orthorhombic CuPtSbS3 (space group P2_12_12_1, #19) by HSE06 -> valence-band N_v*K* at the HSE06 level 1.6, m_h* in the lightest direction (HSE06) 0.85 m_e, largest principal hole effective mass (HSE06) 1.52 m_e, smallest HSE06-calculated vertical energy distance from the hole band to the next band near the VB edge 0.07 eV, assured valence-band Fermi surface complexity factor N_v*K* from HSE06 1.2, assured DOS mass m_d* for holes from HSE06 1.18 m_e
tetragonal AgInS2 by HSE06 -> valence-band N_v*K* at the HSE06 level 1.1, m_h* in the lightest direction (HSE06) 0.60 m_e, largest principal hole effective mass (HSE06) 1.10 m_e, smallest HSE06-calculated vertical energy distance from the hole band to the next band near the VB edge 0.10 eV, assured valence-band Fermi surface complexity factor N_v*K* from HSE06 1.1, assured DOS mass m_d* for holes from HSE06 0.92 m_e
MgGeP2 (space group I-42d) by HSE06 -> valence-band N_v*K* at the HSE06 level 0.9, m_h* in the lightest direction (HSE06) 0.32 m_e, largest principal hole effective mass (HSE06) 0.56 m_e, smallest HSE06-calculated vertical energy distance from the hole band to the next band near the VB edge 0.17 eV, assured valence-band Fermi surface complexity factor N_v*K* from HSE06 0.9, assured DOS mass m_d* for holes from HSE06 0.43 m_e
orthorhombic ordered GeTe0.8S0.2 (space group Imm2, #44) by HSE06 -> valence-band N_v*K* at the HSE06 level 3.1, m_h* in the lightest direction (HSE06) 0.07 m_e, largest principal hole effective mass (HSE06) 0.89 m_e, smallest HSE06-calculated vertical energy distance from the hole band to the next band near the VB edge 0.14 eV, assured valence-band Fermi surface complexity factor N_v*K* from HSE06 3.1, assured DOS mass m_d* for holes from HSE06 0.28 m_e
orthorhombic InGa2N3 (space group Cmc2_1, #36) by HSE06 -> valence-band N_v*K* at the HSE06 level 1.7, m_h* in the lightest direction (HSE06) 1.36 m_e, largest principal hole effective mass (HSE06) 1.54 m_e, smallest HSE06-calculated vertical energy distance from the hole band to the next band near the VB edge 0.01 eV, assured valence-band Fermi surface complexity factor N_v*K* from HSE06 1.7, assured DOS mass m_d* for holes from HSE06 2.06 m_e
rhombohedral CdAlSbTe (space group R3m, #160) by HSE06 -> valence-band N_v*K* at the HSE06 level 1.0, m_h* in the lightest direction (HSE06) 0.26 m_e, largest principal hole effective mass (HSE06) 1.00 m_e, smallest HSE06-calculated vertical energy distance from the hole band to the next band near the VB edge 0.09 eV, assured valence-band Fermi surface complexity factor N_v*K* from HSE06 1.0, assured DOS mass m_d* for holes from HSE06 0.35 m_e
spinel CdAl2Se4 by HSE06 -> valence-band N_v*K* at the HSE06 level 4.5, m_h* in the lightest direction (HSE06) 0.95 m_e, largest principal hole effective mass (HSE06) 0.95 m_e, smallest HSE06-calculated vertical energy distance from the hole band to the next band near the VB edge 0.00 eV, assured valence-band Fermi surface complexity factor N_v*K* from HSE06 3.9, assured DOS mass m_d* for holes from HSE06 2.32 m_e
orthorhombic BeGeAsP (space group I2_12_12_1, #24) by HSE06 -> valence-band N_v*K* at the HSE06 level 0.9, m_h* in the lightest direction (HSE06) 0.34 m_e, largest principal hole effective mass (HSE06) 0.42 m_e, smallest HSE06-calculated vertical energy distance from the hole band to the next band near the VB edge 0.05 eV, assured valence-band Fermi surface complexity factor N_v*K* from HSE06 0.9, assured DOS mass m_d* for holes from HSE06 0.36 m_e
monoclinic Ag2ZnSnTeS3 (space group Cm, #8) by HSE06 -> valence-band N_v*K* at the HSE06 level 4.6, m_h* in the lightest direction (HSE06) 0.29 m_e, largest principal hole effective mass (HSE06) 22.99 m_e, smallest HSE06-calculated vertical energy distance from the hole band to the next band near the VB edge 0.38 eV, assured valence-band Fermi surface complexity factor N_v*K* from HSE06 3.4, assured DOS mass m_d* for holes from HSE06 1.53 m_e
monoclinic ordered CuGaTe1.5S0.5 (space group C2, #5) by HSE06 -> valence-band N_v*K* at the HSE06 level 1.1, m_h* in the lightest direction (HSE06) 0.43 m_e, largest principal hole effective mass (HSE06) 0.67 m_e, smallest HSE06-calculated vertical energy distance from the hole band to the next band near the VB edge 0.02 eV, assured valence-band Fermi surface complexity factor N_v*K* from HSE06 1.1, assured DOS mass m_d* for holes from HSE06 0.55 m_e
orthorhombic Ag3PTe4 (space group Pmn2_1, #31) by HSE06 -> valence-band N_v*K* at the HSE06 level 1.0, m_h* in the lightest direction (HSE06) 0.17 m_e, largest principal hole effective mass (HSE06) 0.86 m_e, smallest HSE06-calculated vertical energy distance from the hole band to the next band near the VB edge 0.11 eV, assured valence-band Fermi surface complexity factor N_v*K* from HSE06 1.0, assured DOS mass m_d* for holes from HSE06 0.33 m_e
MgIn2Te4 (space group I-4) by HSE06 -> valence-band N_v*K* at the HSE06 level 1.1, m_h* in the lightest direction (HSE06) 0.64 m_e, largest principal hole effective mass (HSE06) 0.65 m_e, smallest HSE06-calculated vertical energy distance from the hole band to the next band near the VB edge 0.03 eV, assured valence-band Fermi surface complexity factor N_v*K* from HSE06 1.1, assured DOS mass m_d* for holes from HSE06 0.67 m_e